Computed values

tetragonal Mg2Ru5GeB2 in #127; r2SCAN; Ru 4d partial density of states at the Fermi level per eV per Ru atom 1.14; Ge 4s partial density of states at the Fermi level per eV per Ge atom 0.015; Ge 4p partial density of states at the Fermi level per eV per Ge atom 0.20; B 2p partial density of states at the Fermi level per eV per B atom 0.17
Cu2SeCl2 in C2/c; r2SCAN; Cu 3d partial density of states at the Fermi level per eV per Cu atom 0.48; Se 4p partial density of states at the Fermi level per eV per Se atom 1.02; Cl 3p partial density of states at the Fermi level per eV per Cl atom 0.23
rhombohedral La2AgAl6Si4 in #166; r2SCAN; La 5d partial density of states at the Fermi level per eV per La atom 0.65; La 4f partial density of states at the Fermi level per eV per La atom 0.079; Ag 4d partial density of states at the Fermi level per eV per Ag atom 0.021; Al 3p partial density of states at the Fermi level per eV per Al atom 0.13; Si 3p partial density of states at the Fermi level per eV per Si atom 0.14
monoclinic Ta3Nb2Mo in #11; r2SCAN; Ta 5d partial density of states at the Fermi level per eV per Ta atom 0.91; Nb 4d partial density of states at the Fermi level per eV per Nb atom 0.89; Mo 4d partial density of states at the Fermi level per eV per Mo atom 0.61
orthorhombic Cs2Bi3 in #69; r2SCAN+rVV10; Bi 6s partial density of states at the Fermi level per eV per Bi atom 0.00; Bi 6p partial density of states at the Fermi level per eV per Bi atom 0.076
PuICl in P3m1; r2SCAN+rVV10; Pu 6d partial density of states at the Fermi level per eV per Pu atom 0.074; Pu 5f partial density of states at the Fermi level per eV per Pu atom 2.31; I 5p partial density of states at the Fermi level per eV per I atom 0.076; Cl 3p partial density of states at the Fermi level per eV per Cl atom 0.045
cubic YbIn in #221; r2SCAN; Yb 5d partial density of states at the Fermi level per eV per Yb atom 0.42; Yb 4f partial density of states at the Fermi level per eV per Yb atom 0.69; In 5s partial density of states at the Fermi level per eV per In atom 0.022; In 5p partial density of states at the Fermi level per eV per In atom 0.37
monoclinic Ni2GaAs in #14; r2SCAN; Ni 3d partial density of states at the Fermi level per eV per Ni atom 0.35; Ga 4s partial density of states at the Fermi level per eV per Ga atom 0.055; Ga 4p partial density of states at the Fermi level per eV per Ga atom 0.15; As 4s partial density of states at the Fermi level per eV per As atom 0.048; As 4p partial density of states at the Fermi level per eV per As atom 0.24